MACE-MPA-0 (machine-learned potential) run on VMnFeAl [F-43m, No. 216] finished: longitudinal speed of sound in a polycrystal = 6.939 km/s, transverse speed of sound in a polycrystal = 3.826 km/s, elastic Debye temperature = 555.9 K
SevenNet-0 (machine-learned potential) run on Ti3HfO [Pm-3m, No. 221] finished: longitudinal speed of sound in a polycrystal = 5.186 km/s, transverse speed of sound in a polycrystal = 1.607 km/s, elastic Debye temperature = 219.4 K
MACE-MPA-0 (machine-learned potential) run on TiTaFeIr [F-43m, No. 216] finished: longitudinal speed of sound in a polycrystal = 4.361 km/s, transverse speed of sound in a polycrystal = 1.899 km/s, elastic Debye temperature = 258.9 K
PET-OMat-S (machine-learned potential) run on MgCu4Sn-type MgLuNi4 finished: longitudinal speed of sound in a polycrystal = 5.015 km/s, transverse speed of sound in a polycrystal = 2.729 km/s, elastic Debye temperature = 377.9 K
MACE-MPA-0 (machine-learned potential) run on lead nickelate [Pm-3m, No. 221] finished: longitudinal speed of sound in a polycrystal = 4.929 km/s, transverse speed of sound in a polycrystal = 2.649 km/s, elastic Debye temperature = 386.3 K
PET-OMat-S (machine-learned potential) run on Sr2TiOsO6 [Fm-3m] finished: longitudinal speed of sound in a polycrystal = 6.547 km/s, transverse speed of sound in a polycrystal = 3.502 km/s, elastic Debye temperature = 502.2 K
PET-OMat-S (machine-learned potential) run on vacancy-ordered double perovskite cesium hexachlorostannate(IV) [Fm-3m, No. 225] finished: longitudinal speed of sound in a polycrystal = 2.095 km/s, transverse speed of sound in a polycrystal = 1.168 km/s, elastic Debye temperature = 118.9 K
DFT (PBEsol) run on Ba4CoCuSi6 [Fmm2, No. 42] finished: longitudinal speed of sound in a polycrystal = 4.755 km/s, transverse speed of sound in a polycrystal = 2.756 km/s, elastic Debye temperature = 315.5 K
PET-OMat-S (machine-learned potential) run on quadruple perovskite YV4Cu3O12 finished: longitudinal speed of sound in a polycrystal = 7.657 km/s, transverse speed of sound in a polycrystal = 4.024 km/s, elastic Debye temperature = 618.4 K
SevenNet-l3i5 (machine-learned potential) run on YTiBr6 [Fm-3m, No. 225] finished: longitudinal speed of sound in a polycrystal = 3.980 km/s, transverse speed of sound in a polycrystal = 2.169 km/s, elastic Debye temperature = 212.1 K
DFT (PBEsol) run on Co4SiGe [Pmc21], on the lattice of Ru4SiGe finished: longitudinal speed of sound in a polycrystal = 3.976 km/s, transverse speed of sound in a polycrystal = 2.304 km/s, elastic Debye temperature = 321.9 K
GFN1-xTB (tight binding) run on NbPd7 [Fm-3m], at 3 GPa finished: longitudinal speed of sound in a polycrystal = 4.354 km/s, transverse speed of sound in a polycrystal = 1.958 km/s, elastic Debye temperature = 264.1 K
r2SCAN meta-GGA run on MnIrZn4 [Immm] (remark: not the ground state) finished: longitudinal speed of sound in a polycrystal = 4.952 km/s, transverse speed of sound in a polycrystal = 2.757 km/s, elastic Debye temperature = 381.6 K
SevenNet-l3i5 (machine-learned potential) run on Sr2ZrTaO6 [Fm-3m, No. 225] finished: longitudinal speed of sound in a polycrystal = 6.071 km/s, transverse speed of sound in a polycrystal = 3.032 km/s, elastic Debye temperature = 419.0 K
PET-OMat-S (machine-learned potential) run on YPt4Ag [F-43m, No. 216] finished: longitudinal speed of sound in a polycrystal = 4.066 km/s, transverse speed of sound in a polycrystal = 2.082 km/s, elastic Debye temperature = 264.5 K
r2SCAN meta-GGA run on Cr5Fe3 [Cmmm, No. 65] (remark: doubtful) finished: longitudinal speed of sound in a polycrystal = 5.754 km/s, transverse speed of sound in a polycrystal = 3.661 km/s, elastic Debye temperature = 519.0 K
r2SCAN meta-GGA run on MnPtPd2 [P4/mmm, No. 123] finished: longitudinal speed of sound in a polycrystal = 4.628 km/s, transverse speed of sound in a polycrystal = 2.352 km/s, elastic Debye temperature = 319.1 K
DFT (PBEsol) run on Fe14AlSi [Cmmm, No. 65] finished: longitudinal speed of sound in a polycrystal = 6.349 km/s, transverse speed of sound in a polycrystal = 3.523 km/s, elastic Debye temperature = 527.6 K
DFT (PBEsol) run on Ta5VCoSb [Pmm2, No. 25] finished: longitudinal speed of sound in a polycrystal = 4.677 km/s, transverse speed of sound in a polycrystal = 2.387 km/s, elastic Debye temperature = 312.6 K
DFT (PBEsol) run on TiFe2In [P4/mmm, No. 123] finished: longitudinal speed of sound in a polycrystal = 5.915 km/s, transverse speed of sound in a polycrystal = 3.264 km/s, elastic Debye temperature = 454.6 K
DFT (PBEsol) run on Cs2PbZn2S4 [C2/m, No. 12] finished: longitudinal speed of sound in a polycrystal = 3.316 km/s, transverse speed of sound in a polycrystal = 1.905 km/s, elastic Debye temperature = 210.6 K
MACE-MPA-0 (machine-learned potential) run on VAu3 [Pm-3m], on the lattice of VPt3 finished: longitudinal speed of sound in a polycrystal = 4.538 km/s, transverse speed of sound in a polycrystal = 1.939 km/s, elastic Debye temperature = 263.9 K
DFT (PBEsol) run on ZrFe2Sn [Fm-3m, No. 225] finished: longitudinal speed of sound in a polycrystal = 6.042 km/s, transverse speed of sound in a polycrystal = 3.427 km/s, elastic Debye temperature = 464.0 K
MACE-MPA-0 (machine-learned potential) run on VWMnGe [F-43m, No. 216] (remark: not the ground state) finished: longitudinal speed of sound in a polycrystal = 4.164 km/s, transverse speed of sound in a polycrystal = 1.653 km/s, elastic Debye temperature = 232.9 K